Task: estimate the r²SCAN result for Al at the Σ13 (510)[001] STGB in fcc Cu (Cu-site substitution at the loosest site, GB area per solute 0.98 nm²) (remark: this method missed its lab check).
Answer: E_seg relative to a substitutional site in bulk Cu (negative if bound) -0.18 eV